## SnO2 (P3221)
MACE-MPA-0 (machine-learned potential) results
ΔE relative to P6222: -47.24 meV/atom

## rutile (titanium dioxide)
AM05 results
remark: doubtful: it includes the strain energy of another functional's geometry
ΔE relative to P6222: -35.20 meV/atom

## hexagonal tungsten disilicide (WSi2) (P6/mmm)
r2SCAN results
remark: doubtful: it includes the strain energy of another functional's geometry
ΔE relative to P6222: 673.7 meV/atom